DFT results

Q: What does TM give for Zn₃PbTe₄ [Pm3̄m, no. 221]?
A: The E_form is -0.10 eV per atom.

Q: What does rVV10 give for Ti8Rh [I4/mmm]?
A: The calculated bandgap is 0.00 eV.

Task: estimate the GGA-PBEsol result for Li₄NCl [R3̄m, no. 166] (+1.5% biaxial strain in the (10-10) plane).
Answer: static dielectric constant κ 9.9

Q: What does HSE give for MoP2 [Cmc21] (-0.8% biaxial strain in the (001) plane)?
A: The density of states N(E) averaged over approximately EF ± 0.2 eV is 0.111 states/eV per atom, the elastic strain energy is 2.423 meV per atom and the average in-plane stress (σxx + σyy)/2 (tensile > 0) is -3.454 GPa.

Task: estimate the r2SCAN+D3(BJ) result for C₈H₈OSe₂ [P1̄, no. 2] (remark: doubtful).
Answer: average electron effective mass 4.95 m₀

Q: What does optB88-vdW give for HfVO₄ [C2/m, no. 12]?
A: The magnetic moment per atom is 0.17 μ_B/atom.

Task: estimate the HSE result for Sr₂TaNO₃ [Immm, no. 71].
Answer: a-axis lattice constant 4.004 Å, cell parameter along the b axis 4.053 Å, c 12.65 Å, volumetric mass density 6.766 g cm⁻³, average distance from each atom to its closest neighbor 2.144 Å and smallest first-neighbour distance of nitrogen 2.026 Å

Task: estimate the r²SCAN result for Ba2Pt4GeSb3 [P-4m2] (+2.4% biaxial strain in the (110) plane).
Answer: volume 23.9 Å³/atom

Task: estimate the HSE result for CuAgAl₂Te₄ [P1, no. 1] (+2% biaxial strain in the (001) plane).
Answer: a-axis lattice constant 7.703 Å, cell parameter along the b axis 7.702 Å, c 8.606 Å, volumetric mass density 5.081 g cm⁻³, average distance from each atom to its closest neighbor 2.617 Å and smallest first-neighbour distance of aluminum 2.526 Å

Task: estimate the r²SCAN result for MgCr₂TaO₆ [R3, no. 146] (remark: doubtful: the run may have ended in a false, metastable or unconverged electronic or spin state).
Answer: E_form -2.64 eV per atom

Q: What does revTPSS give for Mg₆CuGa [Amm2, no. 38] (+2.25% shear strain between [100] and [010]) (remark: doubtful: the k-mesh, or the interpolation on it, may be too coarse)?
A: The density of states N(E) averaged over approximately EF ± 0.2 eV is 0.291 states/eV per atom.

Task: estimate the GGA-PBE result for LuNiP2 [Cmmm].
Answer: magnetic moment per atom 0.00 μ_B/atom